Simulation summary

[r2SCAN meta-GGA] AgCa₂Si₃ [Fmmm]: magnetic moment = 0.00 μB per atom
[r²SCAN+rVV10] Cd₁₄PbTe₁₆ [P-42m], (111) facet (remark: may be polar): E_surf = 0.42 J/m^2
[RPBE] Co₅FeGe₂ [P4/mmm], (100) facet: E_ads(H) from RPBE = -0.58 eV, RPBE Ead(OH) = -0.16 eV, RPBE adsorption energy of H relative to that of OH = -0.42 eV
[r2SCAN meta-GGA] BiCu₄Na₂O₈ [P2/c]: D_calc = 5.54 g/cm^3, cohesive energy per atom = 3.86 eV atom⁻¹, DOS at EF = 0.143 per eV per atom
[r²SCAN+rVV10] AgHg₂InS₄ [I-42m]: modulus of rigidity = 13 GPa, Young's modulus E = 36 GPa
[r2SCAN meta-GGA] ordered Na₀.₅Li₀.₅F [Pnma]: formation enthalpy = -3.02 eV atom⁻¹
[r2SCAN meta-GGA] C₄Hf₃Sn₂Ta₃ [P-3m1]: D_calc = 12.78 g/cm^3, E_compound − E_competing phases = 61 meV per atom, cohesive energy per atom = 7.38 eV atom⁻¹, DOS at EF = 0.43 per eV per atom
[r²SCAN+U] NiO₄V [Cmcm]: formation enthalpy = -1.69 eV atom⁻¹